First-principles data

At the HISS+SOC level, barium iridium oxide (Ba2IrO4) (space group I4/mmm, #139) (-1% biaxial strain parallel to (001)) shows a DOS near EF (about ±0.2 eV) of 0.159 states/eV per atom, a strain energy of 3.161 meV per atom and an average in-plane stress (σxx + σyy)/2 (tensile > 0) of -3.467 GPa.
According to r²SCAN, intermetallic CaAuBi (space group P6_3mc, #186) (+3% biaxial strain parallel to (0001)) has a reflectance at 589 nm of 51.39 %, a refractive index n (λ = 589 nm) of 4.373, an extinction coefficient k at 589 nm of 2.667, a refractive index n (λ = 193 nm) of 1.159 and an extinction coefficient k at 193 nm of 2.044.
According to HSE06, Na2TlPO4 (space group I-42m, #121) has an electron band mass of 0.66 mₑ.
According to LDA, intermetallic Ca4MgIn3 (space group R-3m, #166) (remark: doubtful: it includes the strain energy of another functional's geometry) has a formation energy per atom of -0.47 eV/atom.
At the HSE06+D3 level, SnPt2S3Se3 (space group P3m1, #156) (-2.4% biaxial strain parallel to (0001)) shows a V/N of 21.1 Å^3/atom.
At the r²SCAN level, intermetallic BeTiIrGa (space group F-43m, #216) shows an electron band mass of 3.36 mₑ.
At the r²SCAN level, Ag4Sn (space group R-3m) shows a bulk modulus B0 of 84 GPa.
At the BEEF-vdW level, intermetallic Cr3Ni2 (space group P4/mmm, #123) (remark: doubtful) shows a DOS near EF (about ±0.2 eV) of 1.230 states/eV per atom, a DOS spin polarization near EF of 2.40 % and a maximum spin magnetic moment on a single atom of 2.320 μB.
At the PBEsol level, Mn2AlZn (space group P4/mmm) shows a magnetic moment of 1.27 μB per atom.
At the HSE06 level, intermetallic Mo4Co2CuNi (space group Pmm2, #25) (remark: doubtful: it includes the strain energy of another functional's geometry) shows a formation energy per atom of 0.37 eV/atom.
According to SevenNet-l3i5 (machine-learned potential), Sc6AsP2Sb3 (space group C2/m, #12) (-1% biaxial strain parallel to (010)) has a strain energy of 1.612 meV per atom and an average in-plane stress (σxx + σyy)/2 (tensile > 0) of -1.167 GPa.
At the HSE06 level, Ca3ZnTaNbO9 (space group P3m1, #156) shows a calculated smallest direct gap of 4.932 eV.
According to r²SCAN+D3(BJ), Sb2PTe3 (space group Cm, #8) (under uniaxial strain of +1% in the [001] direction) (remark: doubtful: the cells may differ in a second way, such as a distortion that only some of them made, so their differences needn't come from the stated change) has a V/N of 30.2 Å^3/atom.
At the MACE-MPA-0 (machine-learned potential) level, intermetallic MoMnCoZn (space group F-43m, #216) shows a bulk modulus B0 of 177 GPa.
According to rev-vdW-DF2, SnTeS4 (space group P-1, #2) (ε_biax = +1% in the (100) plane, all other strains zero) has a hole effective mass mh* harmonically averaged over directions of 0.993 mₑ, a strain energy of 0.964 meV per atom and an average in-plane stress (σxx + σyy)/2 (tensile > 0) of 0.737 GPa.
At the LAK level, B2 RuAl (space group Pm-3m) shows a DOS near EF (about ±0.2 eV) of 0.766 states/eV per atom and a Fermi-surface average of vF of 5.760 10⁵ m/s.